[HSE06] CaMgIn (No. 157), neutral Mg monovacancy, supercell of 27 atoms: density of states within about 0.4 eV of the Fermi level = 0.514 states/eV per atom
[HSE06] Pb2SnSSe2 (No. 44), (100) surface plane, 8.5 Å thin film: electron affinity = 3.34 eV
[MACE-MPA-0+D3(BJ) (machine-learned potential)] ordered Cd0.4Zn0.6S0.8Se0.2 (No. 44): energy of formation = -0.75 eV per atom
[r²SCAN] orthorhombic SrCuO2, Na replacing Sr, 1-in-8 replacement: density of states within about 0.4 eV of the Fermi level = 0.164 states/eV per atom